Calculated properties

crystal  symmetry  functional  electronic density of states near the Fermi level (within about 0.2 eV) [states/eV per atom]
Ag2AlCaSe4  I222  GGA-PBEsol  0.309